DFT results

Ta4Co7Ni (space group C2/m) | EAM (force field) (remark: without LO-TO splitting) | top optical phonon 423 cm-1
aluminium nitride (AlN) (space group F-43m), +2% (111) biaxial strain | PBE+D3(BJ)-ATM | lowest optical phonon at the zone centre (negative if imaginary) 614.7 cm⁻¹
arsenic (As) (space group Pm-3m) | DFT-LDA | density of states within about 0.4 eV of the Fermi level 0.413 states/eV per atom
K5NaSe3 (space group P-62m), external pressure of 6 GPa | DFT (PBE) | change in volume -25.92 %
MgPbO2 (space group P4mm) | PBE0@PBE | calculated band gap 3.18 eV
Na2MnCoO3 (space group P2_12_12_1) | PBE+U | lattice constant a 6.333 Å | lattice constant b 6.357 Å | lattice constant c 9.523 Å
Ga2AlAs3 (space group Imm2), -1% (001) biaxial strain | DFT (PBEsol) | lowest optical phonon at the zone centre (negative if imaginary) 74.44 cm⁻¹
ordered Ba0.5Sr0.5O2 (space group I422) | MACE-MPA-0 (machine-learned potential) (remark: without LO-TO splitting) | top optical phonon 804 cm-1
3R-ScAgO2 | DFT (PBEsol) | shear modulus (Hill average) 39.51 GPa | Young's modulus (Hill average) 108.1 GPa | elastic constant C11 210.4 GPa | elastic constant C12 69.06 GPa | elastic constant C13 90.85 GPa
ZnSiPAs (space group P3m1) | rSCAN (remark: doubtful: it includes the strain energy of another functional's geometry) | energy of formation -0.24 eV/atom
Cs4PbSnSe6 (space group Cm), +1% (001) biaxial strain | DFT (PBE) | energy relative to the unstrained cell 0.410 meV/atom | mean in-plane stress, positive in tension 0.178 GPa
ordered W0.5Mo0.5Te2, isolated sheet, in-plane strain: +1.6%, biaxial | GLLB-SC | hole mass (harmonic mean over directions) 0.459 m_e
ordered Sn0.75Ge0.25O2 (space group P2/m) | DFT (PBE) | lattice constant a 4.729 Å | lattice constant b 3.168 Å | lattice constant c 9.494 Å | density 6.500 g/cm³ | mean distance to the nearest neighbour 2.011 Å | β of the conventional cell 90.64 °
CaCu5-type LaCu5 (space group P6/mmm) | DFT (PBEsol) | density 8.343 g/cm³ | mean distance to the nearest neighbour 2.572 Å | lattice constant a 5.101 Å | lattice constant c 4.033 Å | mean distance from the La site to its 18 nearest neighbours 3.149 Å; vs measured: a = 5.169 Å (CaCu5 type)
MoSeTe (space group P-6m2) | DFT-LDA | mean electron mass 0.70 m_e
L12 FePt3 (space group Pm-3m) | EAM (force field) (remark: not the ground state) | bulk modulus 275 GPa
caesium hydrogen sulphate (CsHSO4) (space group P2_1/c), -2.4% [100] uniaxial strain | DFT (PBEsol) | longest distance from H to its first shell of neighbours 1.077 Å | mean transverse strain 0.551 %
K2MnCoF6 (space group P4/mmm), +0.8% uniaxial strain along [100] | DFT (PBEsol) (remark: not the ground state) | volume 13.8 Å³/atom
SrTiO2Se (space group Pmm2) | SevenNet-0 (machine-learned potential) (remark: doubtful: it relaxed to a cell whose proportions differ from the given one's by over 8%) | energy of formation -2.43 eV/atom
ordered CoSi0.25Ge0.75 (space group Pm) | DFT (r2SCAN) | mean distance from the Co site to its 10 nearest neighbours 2.543 Å
indium gallium zinc oxide (InGaZnO4) (space group R3m), +2% (0001) biaxial strain | MACE-MPA-0 (machine-learned potential) | volume 12.5 Å³/atom
ordered Hf0.5Zr0.5S2, isolated sheet, uniaxially strained in-plane by +3%, normal to a shortest lattice vector | GLLB-SC | hole mass (harmonic mean over directions) 0.317 m_e
PdAuPb4 (space group I422), +1.2% biaxial strain in the (001) plane | DFT (r2SCAN) | density of states within about 0.2 eV of the Fermi level 0.434 states/eV per atom | mean in-plane stress, positive in tension 0.871 GPa
GaSc2B3Sb6 (space group P3m1) | DFT (r2SCAN) | density of states within about 0.4 eV of the Fermi level 0.679 states/eV per atom